DFT results

Compound & Symmetry & Case & Method & Distance of its best site from the core's centre [Å] \\
\hline
Ir & Fm-3m & Rh on Ir's site at the 1/2⟨110⟩ 60° dislocation, Burgers vector 1/2⟨110⟩, line along ⟨110⟩, glide plane (111), one defect per 8.1 Å of line & DFT-PBEsol & 1.6 \\